Calculated properties

We ran MACE-MPA-0 (machine-learned potential) on a silicon dopant on a gallium site in CaAg3Ga2 (P6/mmm) (on 1 of 12 sublattice sites) and found that its substitution energy E_sub is 0.5 eV.

We ran DFT-PBEsol on the (010) CaZnAs surface (C2/m) (t_film = 6.3 Å) (remark: doubtful: the gap is so narrow that the bands may be crossed or inverted) and found that its theoretical minimum direct band gap is 0.406 eV.

When Al substituting for Zn in Cu3Zn (P63/mmc) (1 in 6) is calculated with PET-OMat-S (machine-learned potential), the substitution energy E_sub is -0.5 eV.

We ran DFT-PBEsol on Ga2Al3AsSb4 (Cm) and found that its electron effective mass m* is 0.05 m0.

We ran DFT-PBEsol on In3GaAl2As2Sb4 (P1) and found that its median ħω of optical transitions is 2.976 eV and its E_mix (ref. Ga2AlAsSb2 and In2AlAsSb2, both Cm) is 0.008 meV per atom.

When a cobalt dopant on a lithium site in ilmenite-type LiNbO3 (R-3) (doped with 12.5% cobalt) is calculated with DFT (r2SCAN), the lattice parameter a is 5.212 Å, the unit-cell parameter c is 14.14 Å, the mean distance between the dopant and its 6 nearest neighbours is 2.150 Å and the volumetric strain based on volume per atom is -0.472 %.

When a neutral vacancy on the niobium sublattice (4-fold site) in BaNb5O8 (P4/m) (28-atom supercell) is calculated with hybrid DFT (HSE06), the DOS near E_F (about ±0.4 eV) is 0.148 states/eV per atom.

We ran DFT (r2SCAN) on a niobium dopant on a zinc site in InGaZnO4 (R3m) (on 1 of 4 sublattice sites) and found that its lattice parameter a is 3.343 Å, its unit-cell parameter c is 26.10 Å, its mean distance between the dopant and its 4 nearest neighbours is 2.062 Å and its volumetric strain based on volume per atom is 3.328 %.